Calculated properties

r²SCAN+rVV10 predicts that Ca$_5$YTe$_6$ (space group C2/m) has an avg. Im ε$_{inter}$ for λ from 800 to 2500 nm of 0.17.
r²SCAN gives Mg$_4$RhBi (space group C2/c) an avg. Im ε$_{inter}$ for λ from 800 to 2500 nm of 22.
r²SCAN predicts that BaCu$_5$AuP$_2$ (space group P4/mmm) has an avg. Im ε$_{inter}$ for λ from 800 to 2500 nm of 15.
r²SCAN+rVV10 gives Ba$_3$Pd$_4$Bi$_4$ (space group Immm) an avg. Im ε$_{inter}$ for λ from 800 to 2500 nm of 21.
r²SCAN predicts that Zr3Zn4Al2 (space group C2/m) has an avg. Im ε$_{inter}$ for λ from 800 to 2500 nm of 24.
r²SCAN predicts that Ti$_4$CuInC$_2$ (space group P$\bar{6}$m2) has an avg. Im ε$_{inter}$ for λ from 800 to 2500 nm of 31.
r²SCAN gives NdScGe (space group I4/mmm) an avg. Im ε$_{inter}$ for λ from 800 to 2500 nm of 16.
r²SCAN predicts that Ti$_2$RuIn (space group P4/mmm) has an avg. Im ε$_{inter}$ for λ from 800 to 2500 nm of 28.
r²SCAN gives Ti2Ni2Cu2InGa (space group P-4m2) an avg. Im ε$_{inter}$ for λ from 800 to 2500 nm of 32.
r²SCAN predicts that Mo$_4$BeB$_3$ (space group Pmm2) has an avg. Im ε$_{inter}$ for λ from 800 to 2500 nm of 37.
r²SCAN predicts that TiV3C (space group Pnma) has an avg. Im ε$_{inter}$ for λ from 800 to 2500 nm of 46.
r²SCAN gives Ni$_3$PdZn$_4$ (space group R$\bar{3}$m) an avg. Im ε$_{inter}$ for λ from 800 to 2500 nm of 20.
r²SCAN predicts that Au4InAl (space group C2/m) has an avg. Im ε$_{inter}$ for λ from 800 to 2500 nm of 38.
r²SCAN+rVV10 predicts that ScZrSb2 (space group R-3m) has an avg. Im ε$_{inter}$ for λ from 800 to 2500 nm of 12.
r²SCAN predicts that Y3RhPt2InSn2 (space group Amm2) has an avg. Im ε$_{inter}$ for λ from 800 to 2500 nm of 16.
r²SCAN predicts that LaRhAl$_4$Si$_2$ (space group P4/mmm) has an avg. Im ε$_{inter}$ for λ from 800 to 2500 nm of 29.
r²SCAN predicts that Sc3Pd4P4 (space group Immm) has an avg. Im ε$_{inter}$ for λ from 800 to 2500 nm of 21.
r²SCAN predicts that YZr2Ni9 (space group P4/mmm) has an avg. Im ε$_{inter}$ for λ from 800 to 2500 nm of 13.
r²SCAN gives Ca2Zn2Ge (space group C2/m) an avg. Im ε$_{inter}$ for λ from 800 to 2500 nm of 26.
r²SCAN gives Sc$_2$NiAs (space group Amm2) an avg. Im ε$_{inter}$ for λ from 800 to 2500 nm of 20.
r²SCAN predicts that Y$_6$Pt$_2$In (space group Immm) has an avg. Im ε$_{inter}$ for λ from 800 to 2500 nm of 37.
r²SCAN gives TiCuSn$_2$ (space group P4/nmm) an avg. Im ε$_{inter}$ for λ from 800 to 2500 nm of 30.
r²SCAN predicts that W2CoRh (space group P4/mmm) has an avg. Im ε$_{inter}$ for λ from 800 to 2500 nm of 35.
r²SCAN predicts that MoRh2Pt2 (space group C2/m) has an avg. Im ε$_{inter}$ for λ from 800 to 2500 nm of 78.